The (001) facet of protactinium diphosphide [P4/nmm] (top layer P, then Pa) was studied in r2SCAN meta-GGA, where its workfunction equals 4.72 eV.
The (110) facet of Bi2Mg6NP [Fm-3m] (top layer 2 Mg, then Mg2Bi2PN) was studied in r2SCAN meta-GGA, where its workfunction equals 3.58 eV.
The (10-10) facet of Au2GaMg [P6_3/mmc] (top layer 2 Ga, then MgAu2) was studied in r2SCAN meta-GGA, where its workfunction equals 4.29 eV.
The (100) surface of W2NiP3 [C2/m] (ending in P over 2 Ni) was studied in r2SCAN meta-GGA, where its workfunction equals 5.13 eV.
The (0001) surface of LaRh3 [R-3m] (ending in half a plane of Rh over La) was studied in r2SCAN meta-GGA, where its workfunction equals 2.61 eV.
Within r2SCAN meta-GGA, the (111) surface of SmPt4In [F-43m] (ending in half a plane of In over 3 Pt) is found to have a workfunction of 4.53 eV.
Within r2SCAN meta-GGA, the (101) surface of NdCr4Al8 [I4/mmm] (ending in Al over Al and Cr2Al2) is found to have a workfunction of 4.40 eV.
Within r2SCAN meta-GGA, the (111) facet of Heusler GeMnNi2 (top layer Ni, then Ge) is found to have a workfunction of 4.18 eV.
Within r2SCAN meta-GGA, the (10-11) facet of Ca4IrO6 [R-3c] (top layer O, then 2 Ca) is found to have a workfunction of 2.67 eV.
The (112) facet of D022 NbPd3 (top layer NbPd3, then NbPd3) was studied in r2SCAN meta-GGA, where its workfunction equals 4.83 eV.
The (0001) facet of Ru3W [P-6m2] (top layer Ru, then W) was studied in r2SCAN meta-GGA, where its workfunction equals 4.50 eV.
The (10-11) facet of BCr5Si3 [P6_3/mcm] (top layer CrSi, then CrSi and CrSi) was studied in r2SCAN meta-GGA, where its workfunction equals 4.39 eV.
Within r2SCAN+rVV10, the (110) facet of Ag2AlMnSe4 [I-4] (top layer Se, then AgMn) is found to have a workfunction of 5.76 eV.
The (100) facet of AsPd5Tl [P4/mmm] (top layer half a layer of Pd2Tl, then Pd3As) was studied in r2SCAN meta-GGA, where its workfunction equals 4.37 eV.
Within r2SCAN meta-GGA, the (100) facet of bcc sodium (top layer half a layer of Na, then Na) is found to have a workfunction of 2.65 eV. In the lab, Na (Im-3m) shows a work function of 2.75 eV (very pure sample).
Within r2SCAN meta-GGA, the (001) surface of LaPdIn5 [P4/mmm] (ending in half a plane of Pd over 2 In) is found to have a workfunction of 4.11 eV.